RhSbSe4 (space group C2/m), T/K = 300 by r2SCAN+rVV10 -> grain-interior phonon thermal conductivity parallel to a at 100 nm grain size 1.2 W/mK, lattice thermal conductivity κ_L of an individual 100 nm crystallite along the b axis 13 W/mK, c-axis κ_ph within one 100 nm crystallite 11 W/mK
Mg6NiMnO8 (space group P4/mmm), at 600 K by r2SCAN+U -> phonon thermal conductivity (κ_ph) 12 W/mK, isotopically pure lattice thermal conductivity 12 W/mK, κ_ph with boundary scattering for 100 nm grains 7.1 W/mK, thermal diffusivity α (lattice only) 3.0 mm²/s, constant-volume heat capacity 4.05 MJ/(m³ K), heat-capacity-weighted relative anharmonic linewidth (% of phonon frequency) 3.0
PdAl2 (space group Fm-3m) by DFT (r2SCAN) -> mean on-site interatomic force constant (IFC) for Pd 139 N/m, mean on-site interatomic force constant (IFC) for Al 98 N/m
Li2ZnGeS4 (space group Pc) by DFT (r2SCAN) -> NLO coefficient d_powder 5.76 pm/V, d_max for E(2ω) ∥ E(ω) 11.5 pm/V, Miller's ratio 0.126 pm/V
AlB2-type HfB2 (space group P6/mmm) by DFT (r2SCAN) -> Δa/a_0 in percent at a ΔV/V_0 of 1% 0.30, % change in c per 1% change in cell volume 0.39
Na2Mg2P3O9N (space group P213), T/K = 600 by DFT (r2SCAN) -> upper cut-off frequency enclosing 50% of the integrated spectral thermal conductivity κ(ω) 46 cm-1, upper cut-off frequency enclosing 90% of the integrated spectral thermal conductivity κ(ω) 154 cm-1
BaGaAlO4 (space group C2) by DFT (r2SCAN) -> Fröhlich polaron constant α of conduction electrons 2.98, polaronic binding energy of a conduction electron 135 meV, e⁻ polaron eff. mass 0.80 m_0, hole polaron coupling constant (Froehlich alpha) 7.43, mean polar LO phonon energy 43 meV
Sr3Ta6Si4O26 (space group P-62m) by DFT (r2SCAN) -> formation energy per atom -3.21 eV atom⁻¹